Mn3As2 in P-3m1, element: Mn
functional: r2SCAN+U+V (U and V by linear response)
largest moment of an atom by r2SCAN+U+V: 4.58 μB

rock-salt CrN in Fm-3m, element: Cr
functional: r2SCAN+U+V (U and V by linear response)
largest moment of an atom by r2SCAN+U+V: 2.56 μB